r²SCAN predicts that Ba₅SiI₄ (001) (I4/m) has a surface formation energy of 0.25 J m⁻².
r²SCAN gives Ga₂GeS (103) (I4̄2d) a surface formation energy of 0.77 J m⁻².
r²SCAN predicts that SnIrLa₃ (101) (Pnma) has a surface formation energy of 0.75 J m⁻².
r²SCAN predicts that AlPtTh (112̄0) (P6̄2m) has a surface formation energy of 1.45 J m⁻².
r²SCAN predicts that Cr₂V₃B₆ (101) (Cmmm) (treated as non-magnetic) has a surface formation energy of 3.06 J m⁻².
r2SCAN+rVV10 predicts that the (121) surface of TmRhO3 (Pnma) has a surface formation energy of 2.16 J m⁻².
r²SCAN predicts that Pt₇Ru (211) (Fm3̄m) has a surface formation energy of 2.00 J m⁻².
r2SCAN+rVV10 predicts that the (10-1) surface of γ-BaAlF5 (P21) has a surface formation energy of 0.65 J m⁻².
r²SCAN gives the (001) surface of Ag2ZnSiSe3S (Cm) (remark: may be polar) a surface formation energy of 1.01 J m⁻².
r²SCAN gives NiLaC₂ (211) (Amm2) (treated as non-magnetic) a surface formation energy of 1.44 J m⁻².
r2SCAN+rVV10 gives MoNb₈ (010) (Fmmm) a surface formation energy of 2.77 J m⁻².
r²SCAN gives the (051) surface of RuIr2 (Immm) a surface formation energy of 2.92 J m⁻².
r²SCAN predicts that Ga₅AgS₈ (001) (P4̄2m) has a surface formation energy of 0.33 J m⁻².
r2SCAN+rVV10 predicts that VMgLiO₄ (010) (Cmcm) has a surface formation energy of 0.88 J m⁻².
r²SCAN predicts that the (201) surface of Lu2ZnS4 (Pnma) has a surface formation energy of 0.77 J m⁻².
r2SCAN+rVV10 predicts that Pd₂Mo (013) (Immm) has a surface formation energy of 2.62 J m⁻².
r²SCAN predicts that Ga₃Mg₃Li (100) (Cmcm) has a surface formation energy of 0.77 J m⁻².
r²SCAN gives the (321) surface of Mo3Sb7 (Im-3m) a surface formation energy of 1.05 J m⁻².
r2SCAN+rVV10 predicts that ordered TeBr₀.₅Cl₀.₅ (403̄) (C2/m) has a surface formation energy of 0.16 J m⁻².
r²SCAN gives NbAlCa₂O₆ (111̄) (P2₁/c) a surface formation energy of 1.41 J m⁻².
r²SCAN gives Ga₅Sc₃O₁₂ (100) (Pm) a surface formation energy of 0.70 J m⁻².
r²SCAN predicts that Al₇Cu₂Y₃ (011̄5) (R3̄m) has a surface formation energy of 1.50 J m⁻².
r²SCAN predicts that the (101) surface of Ag4TeS5 (I4/m) has a surface formation energy of 0.37 J m⁻².
r²SCAN gives Fe₄ScSi₂ (100) (Pnnm) a surface formation energy of 2.27 J m⁻².